crystal  space group  method  result
Sr2Cu3O5  Cmmm  r2SCAN+U  energy of formation -1.75 eV/atom
BiSc4Te3  I4/mmm  r2SCAN+rVV10  volume 25.6 Å³/atom